DFT results

crystal & space group & method & bulk elastic modulus [GPa] \\
\hline
ZrVC₂ & P4/mmm & r2SCAN meta-GGA & 252 \\